DFT results

Q: What does r2SCAN+U give for CrNbF<sub>6</sub> (space group P-1)?
A: The theoretical E<sub>gap</sub> is 0.96 eV.

Q: What does r2SCAN give for Sc<sub>2</sub>TiNbN<sub>4</sub> (space group P2/m)?
A: The principal component of the electric field gradient at the titanium site is -1.15 ×10²¹ V/m², the electric field gradient asymmetry η at the titanium nucleus is 0.47, the abs(C<sub>Q</sub>) for Ti is 6.85 MHz, the highest pure quadrupole resonance frequency of titanium is 1.43 MHz, the principal component of the electric field gradient at the niobium site is -1.89 ×10²¹ V/m² and the electric field gradient asymmetry η at the niobium nucleus is 0.88.

Task: estimate the r2SCAN+U result for InCrF5 (space group Immm).
Answer: formation energy from the elements -2.68 eV atom⁻¹

Q: What does r2SCAN give for LaNi4Rh (space group Cmmm)?
A: The Fermi-level DOS projected onto La 5d orbitals (per eV per La atom) is 0.23, the Fermi-level DOS projected onto La 4f orbitals (per eV per La atom) is 0.052, the Fermi-level DOS projected onto Ni 3d orbitals (per eV per Ni atom) is 0.76 and the Fermi-level DOS projected onto Rh 4d orbitals (per eV per Rh atom) is 0.73.